DFT results

Compound  System  Theory  Remark  Result
halite-type ZnO with magnesium replacing 50% of the host cations  fully relaxed, single Zn₂₄Mg₂₄O₄₈ SQS  r2SCAN meta-GGA  the same calculation in r2SCAN+rVV10 missed its lab check  energy difference from the wurtzite phase, E − E_wurtzite -7.3 meV per formula unit
SiO₂(101) (α-cristobalite, OSiMe3: 2.4 nm⁻², OH: 2.4 nm⁻²)  Ta atom (bonded to 5 Cl, and to O of the surface) of intact adsorbed TaCl5, adsorbed at an areal density of 0.61/nm²  r2SCAN ΔSCF on r2SCAN+rVV10 geometries  its lab check passed, but had no case like this; one of several forms of this termination; its calibration, in a metal, may not carry over; less sure, as electrons probably drifted into a level that the hole pulls down; less sure for a transition metal in a compound  Ta 4f7/2 core ionization energy (relative to the vacuum level of the surface with no adsorbate, calibrated using one experimental peak) 32.18 eV
solid Ga2(C6H14NO)2(tBu)4 (C6H14NO has SMILES CC(C)(C)NCC[O-])  crystalline molecular solid, P21/c symmetry, primitive-cell Z = 2  rev-vdW-DF2  -  mean bond length ⟨d(Ga–O)⟩ 1.992 Å; mean bond length ⟨d(Ga–C)⟩ 2.028 Å; nearest H–H distance between neighbouring molecules 2.11 Å; shortest non-bonded C...H distance between molecules 2.85 Å; nearest C–C distance between neighbouring molecules 3.54 Å
the gas-phase reaction NbHF4 → NbF3 + HF  -  PBE0-D3(BJ)  not checked against measurements; a ground state's spin is unsure  enthalpy change of the reaction at 298 K 216.1 kJ mol⁻¹; ΔS_rxn at 298 K and 1 bar 165 J/(mol K)